amorphous HfO2 with 6.7 OH per nm², reaction [C2H2N3]* + HfCp(NMe2)3 → NMe2* + [C2H2N3]Hf(C5H5)(NMe2)2* (HfCp(NMe2)3 = (cyclopentadienyl)tris(dimethylamido)hafnium) at a full inhibitor layer of 1,2,4-triazole (bound by triazole + OH* → C2H2N3* + H2O; 4.2 per nm²), less one molecule per cell,, 1.19 nm² cell by HSE06-D3(BJ)//r2SCAN+rVV10 (remark: not checked against measurements; one patch of a glass that a learned potential made) -> ΔE, separated reactants → adsorbed products -0.82 eV
Ru(0001) (clean surface), reaction Hf(NMe2)4 → Hf(NMe2)3* + NMe2* (Hf(NMe2)4 = tetrakis(dimethylamido)hafnium) at a full inhibitor layer of 1,3-diisopropylimidazol-2-ylidene (bound by IiPr → C9H15N2* + ½ H2; 1.9 per nm²), lateral cell area 1.57 nm², under 10 Pa of gas by transition-state theory on rev-vdW-DF2//r2SCAN+rVV10 (remark: not checked against measurements; from a constrained structure, not a true saddle; with estimated vibrations) -> log10 of the forward rate constant from the adsorbed state (s⁻¹) at 250 °C -37.4